## ordered Ga$_{0.5}$Al$_{0.5}$As$_{0.5}$Sb$_{0.5}$ [No. 8]
r2SCAN results
unit-cell parameter a: 5.918 angstrom
cell length b: 5.335 angstrom
lattice parameter c: 6.033 angstrom
mass per unit volume: 5.813 g/cm^3
mean nearest-neighbour distance: 2.634 angstrom
lattice angle β of the conventional cell: 118.4 deg